antimony pentoxide [P21/c] by PBEsol → electron effective mass m* 0.20 m_e
Bi2HfO6Pb [Pmm2] by SCAN → electron effective mass m* 0.58 m_e
thallium lead iodide [Cmcm], shear strain of +4.5% between the [001] and [100] directions by PBEsol → electron effective mass m* 0.35 m_e
Sr2ZrSnO6 [P4/m], +1% biaxial strain in the (110) plane, other dimensions held by PBEsol → electron effective mass m* 0.44 m_e
ZrO2 [P42/nmc], +0.5% uniaxial strain along [001] by PBEsol → electron effective mass m* 0.77 m_e
ordered Hf0.5Zr0.5O2 [Pc] by PBE → electron effective mass m* 1.63 m_e
quartz (silica) [P3221], uniaxial strain ε = +1% along [11-20] by PBE → electron effective mass m* 0.57 m_e; vs observed: SiO2 (amorphous): electron mass 0.5 m_e (film, tunnelling effective mass, thermally grown thin oxide, Fowler-Nordheim tunnelling)
ordered Ta1.5Nb0.5O5 [Pmm2], (100) biaxial strain, ε = +1% by PBE → electron effective mass m* 0.59 m_e
Al6P5As [P3m1], at 2 GPa by PBEsol → electron effective mass m* 0.31 m_e
SnSi5Ge6 [Pmm2] by LDA (remark: doubtful: the gap is so narrow that the bands may be inverted) → electron effective mass m* 0.25 m_e
KLiTe [P4/nmm], (001) biaxial strain, ε = +3% by WC → electron effective mass m* 0.24 m_e
Mo2SSe3, sheet, +1.6% biaxial strain in its plane by r2SCAN → electron effective mass m* 0.44 m_e